Compound; Symmetry; Method; Density [g/cm³]; Energy above competing phases [meV/atom]; Cohesive energy [eV/atom]
Nb7AuLi24O32; R3m, rhombohedral; r2SCAN; 4.27; 12; 5.22